Formula	Space group	Method	Result
BaTm2ZnO5	Pnma	r2SCAN	Ba a-axis RMS displacement at 298 K 0.079 Å; RMS atomic displacement (Ba, b axis, 298 K) 0.076 Å; rms thermal displacement of Ba atoms parallel to c at 298 K 0.087 Å; Tm a-axis RMS displacement at 298 K 0.059 Å; RMS atomic displacement (Tm, b axis, 298 K) 0.062 Å; rms thermal displacement of Tm atoms parallel to c at 298 K 0.061 Å
orthorhombic perovskite potassium calcium trifluoride	-	r2SCAN	F a-axis RMS displacement at 298 K 0.148 Å; RMS atomic displacement (F, b axis, 298 K) 0.153 Å; rms thermal displacement of F atoms parallel to c at 298 K 0.145 Å